DFT results

## wurtzite InP, -1.5% biaxial strain parallel to (10-10)
GFN1-xTB (tight binding) results
strain-induced change in total energy: 4.401 meV atom⁻¹
average in-plane stress (tensile positive): -1.755 GPa

## DyIrSi3 (I4mm), +1% [100] uniaxial strain
PET-OMat-S (machine-learned potential) results
atomic volume: 17.3 Å³/atom

## AgGaCl3Br (P1), +1% [100] uniaxial strain
HISS results
calculated E_gap: 5.40 eV

## Ga2Al2Bi3Sb (C2)
PET-MAD-S 1.6 (machine-learned potential) results
B_0: 45 GPa